First-principles data

According to HISS, substitutional carbon on the silicon site in the vicinity of the polar-face 4H-SiC/SiO2 interface (5.8 Å into 4H-SiC from interface 1 (Si face, (0001), 4H-SiC/SiO2), site bonded to 4 C) (remark: one site in one model; shallow levels aren't counted) has a lowest-formation-energy charge state with the Fermi level at the valence band edge of 4H-SiC of 1 e and a q at E_F = E_CBM (4H-SiC) of 0.00 e.

According to PBEsol on r²SCAN geometries, the antiphase boundary on (110) in ZnTe in F-43m (after sliding sideways from the ideal structure) (remark: not checked against measurements) has a fault energy per unit area of 1084 mJ/m².

At the r²SCAN+rVV10 level, (Zn, Ti)-codoped GaN in the rocksalt structure (16.7% and 16.7% of cation sites, respectively) (relaxed lattice parameters and positions (zero stress), one Ga32Zn8Ti8N48 SQS, no configurational averaging) shows a unit-cell volume per cation site of 19.04 Å3.

According to r²SCAN+rVV10, a surface Ti atom (bonded to 5 N, and to C of the adsorbate; level with the adsorbate-free surface's top heavy atom; one of 2 alike) beside intact adsorbed hexafluorobutadiene on clean (100)-oriented TiN surface (0.86 nm⁻² coverage) (remark: partly dissociated, with a bond stretched by over 18%; at best metastable, as a reacted form is lower) has a smallest bond length d(Ti–N) of 2.10 Å, a largest bond length d(Ti–N) of 2.14 Å and a Ti–C(ads) bond length of 2.26 Å.

At the DFT-HSE06 level, interstitial N next to interstitial O in 4H-SiC in P63mc (4H polytype, charge +2, spin 1/2, about Cs symmetry, nucleus: Si with 4 C at 1.85 to 1.90 Å, 2.77 Å from the atom with the most spin, mean of 2 alike) shows an atomic spin population (Voronoi partitioning) of 0.037 electrons, an atomic s spin population ρ_s (PAW sphere) of 0.006 electrons, a p-projected spin magnetization within the atom's PAW sphere of 0.022 electrons and an atomic d spin population ρ_d (PAW sphere) of 0.005 electrons.

At the r²SCAN ΔSCF level, a random atom in amorphous In-Ga-Zn-O (In:Ga:Zn = 2:2:1) (defect-free) (remark: not checked against measurements; a learned potential made the glass) shows an avg. ΔBE(O 1s) (64 sites, vs. mean O BE of the defect-free film) of 0.00 eV, a ΔBE(O 1s) relative to the O mean in the defect-free film (min of 64 sites) of -0.83 eV, a ΔBE(O 1s) relative to the O mean in the defect-free film (max of 64 sites) of 0.91 eV, a 1σ spread of the O 1s core-level binding-energy shift over 64 sites of 0.44 eV, a chemical shift of the O 1s binding energy with respect to its average in the defect-free film, averaged over the 11 O atoms bound to 2 In and 1 Ga of -0.11 eV and a site-averaged O 1s CLS in 2 In + 1 Ga + 1 Zn coordination (5 sites, site BE minus mean O BE in the defect-free film) of -0.06 eV.

At the PBE0-D3(BJ)//ωB97X-D3(BJ) level, the gas-phase abstraction Rh(cod)Cp + CH3 → Rh(cyclo[CH2CH2CHCHCH2CHCHCH])Cp + CH4 (cod: 1,5-cyclooctadiene) (remark: the same calculation in ωB97M-V missed its lab check on activation energies) shows an enthalpy barrier at 298 K with respect to the free reactants on the doublet potential energy surface of 17.9 kJ mol⁻¹.

According to r²SCAN+rVV10, polar orthorhombic (Pca21) ZrO2 with Ba on 3.12% of the cation sites and compensating vacancies on 1.56% of the O sites (clamped to the polar phase's (001) plane at -2% biaxial strain, in its own lowest orientation, one quasi-random Zr31BaO63 cell) has a Ba effective coordination number of 6.8, an average bond length of Ba of 2.602 Å, a Zr effective coordination number of 6.6, an average bond length of Zr of 2.142 Å, an O effective coordination number of 3.3 and an average bond length of O of 2.141 Å.

According to r²SCAN+rVV10, a surface Cu atom (bonded to H and 9 Cu, and to Ge of the adsorbate; 0.1 Å above the adsorbate-free surface's top heavy atom) beside reacted GeH4 (split into GeH3 (on Cu) and H (on Cu)) on adsorbate-free Cu(111) (1.14 nm⁻² coverage) (remark: other products may be lower) has a bond length d(Cu-H) of 1.75 Å, a smallest bond length d(Cu–Cu) of 2.49 Å, a longest Cu–Cu bond length of 2.60 Å and a Cu–Ge(ads) bond length of 2.47 Å.

At the ωB97X-D3(BJ) level, the transition state of the gas-phase abstraction Ru(cymene)(tmm) + H → Ru(cyclo[C(C(CH3)2)CHCHC(CH3)CHCH])(tmm) + H2 (doublet path; cymene: p-cymene, tmm: trimethylenemethane) shows a magnitude of ν_imag of 1254 cm-1, a total Hirshfeld charge of the reactant 1 fragment of 0.03 e and an α minus β electron population on the first reactant's atoms of 0.53.

According to optB88-vdW//rev-vdW-DF2, Al(CH3CH(CH3)O)(CH3)* → Al(CH3CH(CH3)O)* + CH3* on the Al-terminated Al3Ti(110) surface (remark: this method puts whole depositions too far uphill) has an energy change of the surface reaction, each species adsorbed on its own of 1.02 eV.

According to r²SCAN+rVV10, an O vacancy near the interface of amorphous HfO2 on amorphous SiO2 (2.0 Å into the amorphous HfO2 from interface 1, total charge 0, reaction: among the atoms of the O vacancy + H2, a step that breaks Hf-H, Hf-O, Hf-H, Hf-O, Hf-O and Hf-H and forms Hf-O, Hf-H, Hf-O, Hf-O, Hf-O, Hf-O, Hf-H, Hf-H and O-Si) (remark: one path at one site in one model; may include a change elsewhere in the stack; the start was held apart, and is no minimum; the start differs between HSE06 and r2SCAN; not checked against measurements) has a relative energy of the initial state (zero: separated neutral site and H2 gas molecule) of 0.08 eV.

At the r²SCAN on HSE06 geometries level, Cu on the Ga site in gallium(III) nitride (GaN) (charge 0, spin 1, about Cs symmetry, nucleus: Cu with 4 N at 1.96 to 1.99 Å, part of the defect and with the most spin) shows an atomic spin population (Voronoi partitioning) of 0.786 electrons.

According to DFT-PBEsol, interstitial N in Pt2Al3 in P-3m1 (remark: not checked against measurements) has a formation energy above that of the most favorable N site, at the Pt-rich extreme where the formation energy of a native defect falls to zero of 0.00 eV, a formation energy above that of the most favorable N site, at the Al-rich extreme where the formation energy of a native defect falls to zero of 1.83 eV and a defect formation energy relative to the lowest-energy N site, with chemical potentials halfway between their extremes of 0.71 eV.

According to transition-state theory on rev-vdW-DF2//r²SCAN+rVV10, the reaction O-H* + SiH2(NEt2)2 → O-SiH(NEt2)2* + H2 (SiH2(NEt2)2 = bis(diethylamino)silane) on SiOCH, modeled as methylated amorphous SiO2 with 2.8 Si-CH3 and 1.4 OH per nm² (1.45 nm² supercell, gas pressure 10 Pa) (remark: this method missed its lab check on sticking probabilities; one patch of a glass that a learned potential made; the slab may have a lower form; with estimated vibrations) has a decadic logarithm of the rate coefficient in s⁻¹ for reaction out of the adsorbed state at 250 °C of -2.4.

According to transition-state theory on ωB97M-V//PBE0-D3(BJ), the gas-phase reaction HfCp2Me2 + HF → HfCpMe2F + CpH (remark: not checked against measurements; the barrier from the reactants' complex may be much higher) has a log10 k_eff (s⁻¹) per molecule at 100 Pa co-reactant pressure and 200 °C of -3.9, a log10 k_eff (s⁻¹) per molecule at 100 Pa co-reactant pressure and 300 °C of -2.7 and a log10 k_eff (s⁻¹) per molecule at 100 Pa co-reactant pressure and 400 °C of -1.8.

At the r²SCAN+rVV10 level, (Sc, Nb) co-doped SrTiO3 perovskite (1 Sc and 1 Nb on Ti sites per 8 f.u.) (stress-free P1 cell, most stable ordering found, pseudocubic frame with a ≤ b ≤ c) (remark: not checked against measurements; functionals give different space groups; the cell is polar, so this may be a frozen ferroelectric's response; omits the quantum motion that keeps real SrTiO3 non-polar; includes local shifts around the defects) shows an ionic polarisation (point-charge model, formal valences) of 11.4 μC cm⁻².

At the DFT-HSE06 level, Nb on the Ge site in zinc-blende GeSi shows a maximum stable charge state, q_max of 1 e and a minimum stable charge state of -1 e.

According to PBEsol ΔSCF on r²SCAN+rVV10 geometries, a surface O atom (bonded to 2 Ru, and to Si of the adsorbate; 0.6 Å above the adsorbate-free surface's top heavy atom) beside reacted Si(nPr)Cl3 (split into C3H7ClSi (on O and Ru) and 2 × Cl (on Ru)) on Ru(0001) with one hcp-bound O atom per four top-layer Ru atoms (2×2 periodicity) (0.99 nm⁻² coverage) (remark: its lab check passed, but had no case like this; other products may be lower) has an O 1s BE (vs. E_F, one-point calibration to experiment) of 530.19 eV.

According to PBEsol on r²SCAN+rVV10 geometries, a free-standing (010) film of 3 cation layers cut from brookite (Pbca) TiO2 (indexed on a 9.2 × 5.4 × 5.1 Å cell, bare) (remark: not checked against measurements) has a surface formation energy (mean of both faces) of 0.9 J/m^2 and an absolute vacuum-level difference between the two surfaces of 0.00 eV.

According to HSE06 on r²SCAN+rVV10 geometries, Y-substituted Pbca ZrO2 (antipolar orthorhombic), Y/(all cations) = 6.25%, compensating O vacancy site fraction = 1.56% (on a (001) polar-phase template at -3% epitaxial strain, in its own energetically favored orientation, one Zr30Y2O63 quasirandom configuration) (remark: not checked against measurements) has a calculated band gap (counting any defect levels) of 4.9 eV.

At the ωB97M-V/SMD//B3LYP-D4 level, water attack facilitated by H3PO4(aq) on the SiN_x model cluster Si(NH2)(OH)2-NHSiH3 with rupture of the Si–N bond (3 additional explicit water molecules, 1 M etchant, associative mechanism) (remark: this method missed its lab check) shows a relative Gibbs energy of the pre-reactive complex (25 °C, separated reactants as zero) of -13.5 kJ mol⁻¹, a G_rel of the 1st TS (forming Si–O bond, 25 °C, zero at separated reactants) of 15.7 kJ mol⁻¹, a relative Gibbs energy of intermediate 1 (adduct, 25 °C, separated reactants = 0) of -6.3 kJ mol⁻¹, a relative Gibbs energy of TS2 (hydrogen transfer, 25 °C, separated reactants as zero) of 6.1 kJ mol⁻¹, a G_rel of intermediate 2 (adduct, 25 °C, reference: reactants at infinite separation) of 1.9 kJ mol⁻¹ and a G(TS3, H transfer) − G(isolated reactants) at 25 °C of 7.1 kJ mol⁻¹.

At the ωB97X-D3(BJ) level, the transition state for the gas-phase silylation reaction TiF4 + SiHCl3 → Ti(SiCl3)F3 + HF (singlet PES) shows a length of the forming H–F bond of 1.11 Å and a Mayer bond index for the forming H-F bond of 0.50.

According to PBE0-D3(BJ)//ωB97M-V, the gas-phase reaction BiH2I → BiH + HI (remark: not checked against measurements; the products need a change of spin) has a ΔH^‡(298 K), single step of 126.1 kJ mol⁻¹.